Computed values

thermally activated ALD of Ir on iridium (111) with an Ir(hexafluoroacetylacetonato)(CO)2 half-cycle followed by the Zn(C2H5)2 half-cycle, doses: 10 Pa for 2 s then 100 Pa for 10 s, with 5 s purges, hfac: hexafluoroacetylacetonate by a mean-field microkinetic model on r2SCAN+rVV10//rev-vdW-DF2 (worse than guessing on published processes) (remark: this model missed its lab check; the model has no sink for the precursor's carbon, so any that stays limits growth; the cycles deposit an excess of the co-reactant's metal, with solid C favoured; the co-reactant alone keeps depositing its own metal; the outcome rests on a by-product's vapour pressure, which is very unsure) -> net number of Ir atoms deposited per unit area per cycle at 200 °C 0.00 atoms/nm², net number of Ir atoms deposited per unit area per cycle at 300 °C 0.00 atoms/nm²